Computed values

hexagonal BiSbSi3S9 [#173]
functional: PBEsol
average volume per atom: 25.5 Å^3/atom

tetragonal Al4P2AsSb [#82]
functional: DD-RSH-CAM
calculated widest gap in the density of states around E_F: 1.821 eV
calculated HOMO-LUMO gap: 1.821 eV

GdP5 [P21/m], (001) surface, 5.2 Å film
functional: HSE06
remark: doubtful: the cells may differ in a second way, such as a distortion that only some of them made, so their differences needn't come from the stated change
calculated band gap E_g: 0.00 eV

orthorhombic La5Ga2 (010) [#72], slab thickness = 15.0 Å
functional: r2SCAN
surface formation energy: 0.87 J/m2

rock-salt YS, Cl atom occupying a S lattice site (Cl_S), sublattice concentration 1/16
functional: PBEsol
N(E) within ~0.4 eV of E_F: 0.459 states/eV per atom

Hg3Zn3Se2Te4 [Cm], neutral Hg vacancy (site 2 of 3), 36-atom cell, from the pure elements
functional: PBEsol
formation energy: 0.94 eV

tetragonal MgLa12Al3 [#123], neutral Al vacancy (V_Al) (site 1 of 2), 32-atom host supercell
functional: r2SCAN+SOC
N(E) within ~0.4 eV of E_F: 1.295 states/eV per atom

hexagonal CuZnAs (11-20) [#186], slab thickness = 4.1 Å
functional: r2SCAN
electron affinity (EA): 5.64 eV

trigonal ordered PdSe1.75S0.25 [#156]
functional: r2SCAN+D3(BJ)
density ρ: 7.199 g/cm³
average nearest-neighbor distance ⟨d_NN⟩: 2.478 angstrom
cell parameter a: 7.448 angstrom
c-axis length: 4.853 angstrom
mean interatomic distance between selenium and its 3 nearest neighbouring atoms: 2.520 angstrom
mean interatomic distance between sulfur and its 3 nearest neighbouring atoms: 2.413 angstrom

rhombohedral Na2SiTeO6 [#146]
functional: HSE06
calculated widest gap in the density of states around E_F: 5.411 eV
calculated HOMO-LUMO gap: 5.411 eV

rhombohedral Al5GaN5P [#146]
functional: PET-OMat-S+D3(BJ) (machine-learned potential)
average volume per atom: 11.9 Å^3/atom

WMo [R3], neutral W-on-Mo antisite (14-fold site), 32-atom cell
functional: r2SCAN-L
N(E) within ~0.4 eV of E_F: 0.526 states/eV per atom

hexagonal ZrPtSi (10-10) [#186], slab thickness = 14.6 Å
functional: HSE12s
N(E) within ~0.2 eV of E_F: 0.329 states/eV per atom

AgCrO3F [C2/m]
functional: rVV10
remark: doubtful
direction-averaged hole mass m_h (harmonic mean): 2.605 m_e

trigonal Ta4MoSi3C8 [#156]
functional: r2SCAN
N(E) within ~0.4 eV of E_F: 0.403 states/eV per atom

tetragonal Ni3Ge (100) [#139], slab thickness = 9.0 Å
functional: LDA
remark: doubtful: it includes the strain energy of another functional's geometry
surface formation energy: 2.36 J/m2

triclinic ordered TiTa0.5Nb1.5 (010) [#2], slab thickness = 10.7 Å
functional: r2SCAN
E_vac − E_F: 3.68 eV

hexagonal La3IrSn3Ge2 (10-10) [#189], slab thickness = 19.8 Å
functional: BLYP
remark: doubtful: the cells may differ in a second way, such as a distortion that only some of them made, so their differences needn't come from the stated change
N(E) within ~0.2 eV of E_F: 0.446 states/eV per atom

tetragonal BaZnGe3 (100) [#107], slab thickness = 7.1 Å
functional: EV93
remark: doubtful
N(E) within ~0.2 eV of E_F: 0.304 states/eV per atom

trigonal HfW2O8 [#164], 2D sheet, 1-layer
functional: LDA
E_vac − E_VBM: 8.92 eV

orthorhombic Nb2CuSi2 (100) [#71], slab thickness = 12.8 Å
functional: HSE03
calculated band gap E_g: 0.00 eV

orthorhombic BaPd2P2 [#67]
functional: PBEsol
N(E) within ~0.4 eV of E_F: 0.532 states/eV per atom

monoclinic Sr6S5Se [#12]
functional: r2SCAN
average volume per atom: 28.1 Å^3/atom

trigonal MnCr2O8 [#147], 2D sheet, 1-layer
functional: HSE06
net spin moment: 0.27 Bohr magnetons per atom